| Crystal | Space group | System | Functional | Remark | Result | measured |
|---|---|---|---|---|---|---|
| TaPt | P4/mmm | (101) surface, 13.8 Å film | DFT (LDA) | - | electron work function 5.13 eV | - |
| La3Pd2Si2N3 | I4/mmm | (100)-oriented surface, film thickness 3.9 Å | DFT-PBEsol | - | E_vac − E_VBM 1.99 eV | - |
| Mg-Sc-Ag compound MgSc4Ag5 | P4/mmm | (101)-oriented surface, film thickness 9.8 Å | HSEsol | - | calculated band-gap energy 0.00 eV | - |
| TaV5C4 | C2/m | (100) surface, 18.4 Å film | DFT-r2SCAN | - | surface energy per unit area 2.51 J m⁻² | - |
| In2SiS3 | P-1 | - | optB86b-vdW | - | calculated largest energy gap near the Fermi level 1.494 eV; calculated HOMO-LUMO energy gap ΔEHL 1.494 eV | - |
| La-Au-Zn compound LaAu2Zn2 | I4/mmm | (100)-oriented surface, film thickness 6.1 Å | r2SCAN+SOC | - | electron work function 3.60 eV | - |
| indium phosphide InP | P42/mnm | (100)-oriented surface, film thickness 17.9 Å | PET-OMat-S (machine-learned potential) | - | surface energy per unit area 0.38 J m⁻² | InP (F-43m): surface energy = 0.86 J/m² (single crystal, (110) face, indentation bend fracture) |
| iron cobalt nitride Fe6Co2N | - | (101)-oriented film, thickness ≈ 8 Å, indices referred to the ordered cell, Mn substituted for the outermost Co | DFT-PBEsol | - | DOS near EF (about ±0.2 eV) 0.993 states/eV per atom; degree of spin polarisation around EF -33.58 %; highest spin magnetic moment among all atomic sites 3.515 Bohr magnetons | - |
| Hf2Se | - | (0001) film, about 12 Å thick, with Sn for the outermost Hf | HSEsol | - | calculated band-gap energy 0.00 eV | - |
| Ni-Ga compound Ni3Ga7 | Im-3m | Pt_Ni, substitution level 1/12 | DFT-r2SCAN | - | energy of substitution -0.76 eV | - |
| magnesium copper germanide Mg2Cu3Ge | P63/mmc | - | WC | - | DOS near EF (about ±0.4 eV) 0.206 states/eV per atom | - |
| Pd2InAl | P4/mmm | (110) surface, 17.3 Å film | HISS | doubtful: it includes the strain energy of another functional's geometry | surface energy per unit area 1.22 J m⁻² | - |
| Y2Ni4GeSb3 | P-4m2 | Sn_Sb (4-fold site), substitution level 1/12 | DFT-HSE06 | - | DOS near EF (about ±0.4 eV) 0.352 states/eV per atom | - |
| Mo3S2Se4 | - | neutral Mo vacancy (next to 1 S and 5 Se) in a sheet, 27-atom cell | DFT-PBEsol | doubtful | CBM depth below vacuum 4.84 eV | - |
| Au-Cu-Ga compound Au3Cu7Ga4 | P-1 | - | MS-B86bl | - | DOS near EF (about ±0.4 eV) 0.295 states/eV per atom | - |
| Sc-Li-Al-Ga compound Sc2LiAlGa | Pmc21 | - | PET-OMAD-S (machine-learned potential) | - | E_f -0.35 eV atom⁻¹ | - |
| HfRhPtZn | I-4m2 | Ga substituting for Pt, 1 in 8 | r2SCAN+rVV10 | - | energy of substitution 2.08 eV | - |
| pyrochlore Sc2Mn2O7 | - | Cd_Sc, substitution level 1/8 | DFT-r2SCAN | - | total spin magnetic moment of the cell 23 Bohr magnetons; highest spin magnetic moment among all atomic sites 2.677 Bohr magnetons | - |
| LuBi2O4At | P4/mmm | Mg_Bi, substitution level 1/8 | DFT-HSE06 | doubtful: it includes the strain energy of another functional's geometry | energy of substitution -1.56 eV | - |
| BaSiO3 | P212121 | (001)-oriented surface, film thickness 18.7 Å | DFT-HSE06 | - | CBM depth below vacuum 0.76 eV | - |
| PtCuZn3 | C2/c | Cd substituting for Cu, 1 in 6 | DFT-r2SCAN | - | DOS near EF (about ±0.4 eV) 0.268 states/eV per atom | - |
| ZrCoNiSn | F-43m | - | DFT (LDA) | doubtful: it includes the strain energy of another functional's geometry | E_f -0.38 eV atom⁻¹ | - |
| palladium selenide Pd3Se | Cmcm | (100)-oriented surface, film thickness 11.5 Å | DFT-HSE06 | - | DOS near EF (about ±0.2 eV) 0.364 states/eV per atom | - |
| calcium zinc gallium germanide Ca2Zn3GaGe4 | P-4m2 | C_i^×, 30-atom cell, μi = μi(pure element) | MACE-MPA-0 (machine-learned potential) | - | formation enthalpy 2.37 eV | - |
| Mg-Pd-Zn compound Mg5PdZn2 | Fmmm | - | DFT-PBEsol | - | DOS near EF (about ±0.4 eV) 0.310 states/eV per atom | - |
| Ga2Se2Te | I41md | Br_Se, substitution level 1/16 | r2SCAN+SOC | - | calculated largest energy gap near the Fermi level 1.854 eV; calculated HOMO-LUMO energy gap ΔEHL 0.000 eV | - |
| B2 WMo | Pm-3m | V substituting for W, 1 in 16 | DFT-PBEsol | - | DOS near EF (about ±0.4 eV) 0.538 states/eV per atom | - |
| MgMnIn4Se8 | R3m | Bi substituting for Se (next to 3 In and 1 Mg), 1 in 16 | DFT-r2SCAN | not the ground state | energy of substitution 2.61 eV | - |
| Ti-Zn-Al compound Ti3ZnAl2 | P4/mmm | - | PET-OMat-S (machine-learned potential) | - | E_f -0.35 eV atom⁻¹ | - |
| Pt-Al-Ga compound PtAl4Ga | P4/mmm | - | DFT-HSE06 | - | V/N 17.7 A^3/atom | - |
| 2H-CuAlO2 | P63/mmc | Co_Cu, substitution level 1/8 | r2SCAN+rVV10 | doubtful: the run may have ended in a false, metastable or unconverged electronic or spin state | energy of substitution 0.86 eV | - |
| Au4Al | I4/m | (101) surface, 11.6 Å film | DFT-r2SCAN | - | electron work function 4.87 eV | - |